{"formula": "rhombohedral Sc₂LuAlO₆ (scandium lutetium aluminum oxide)", "sg": "R3", "xc": "DFT (r2SCAN)", "c33 [GPa]": 278.0, "c44 [GPa]": 93.44, "Poisson's ratio (Voigt–Reuss–Hill average)": 0.300, "longitudinal wave speed c_L in a polycrystal [km/s]": 7.427, "polycrystalline transverse sound velocity [km/s]": 3.972, "Debye temperature (elastic) [K]": 588.8}
{"formula": "hexagonal AlBNAs", "sg": "P6̄m2", "case": "in the AlBNP lattice", "xc": "PBE+D3(BJ)", "c33 [GPa]": 52.80, "c44 [GPa]": 0.79}
{"formula": "hexagonal MgCd₂Se₃ (magnesium cadmium selenide)", "sg": "P6₃mc", "xc": "AM05", "c33 [GPa]": 74.28, "c44 [GPa]": 13.49, "Poisson's ratio (Voigt–Reuss–Hill average)": 0.357, "longitudinal wave speed c_L in a polycrystal [km/s]": 3.782, "polycrystalline transverse sound velocity [km/s]": 1.783, "Debye temperature (elastic) [K]": 195.8}
{"formula": "rhombohedral antimony trisulfide", "sg": "R3̄m", "xc": "optB88-vdW", "c33 [GPa]": 47.40, "c44 [GPa]": 27.25}
{"formula": "hexagonal WSTe", "sg": "P6₃mc", "xc": "PBE+D3(BJ)", "c33 [GPa]": 80.52, "c44 [GPa]": 28.58, "Poisson's ratio (Voigt–Reuss–Hill average)": 0.182}
{"formula": "YAlN2", "sg": "P4/mmm", "xc": "rSCAN", "c33 [GPa]": 367.3, "c44 [GPa]": 161.2}
{"formula": "tetragonal BaAg₂Se₂ (barium silver selenide)", "sg": "I4/mmm", "xc": "DFT-PBEsol", "c33 [GPa]": 90.11, "c44 [GPa]": 17.49, "Poisson's ratio (Voigt–Reuss–Hill average)": 0.328, "longitudinal wave speed c_L in a polycrystal [km/s]": 3.490, "polycrystalline transverse sound velocity [km/s]": 1.766, "Debye temperature (elastic) [K]": 205.0}
{"formula": "trigonal Sn₂PbSi (tin lead silicide)", "sg": "P3m1", "xc": "DFT-PBE", "c33 [GPa]": 80.85, "c44 [GPa]": 17.91}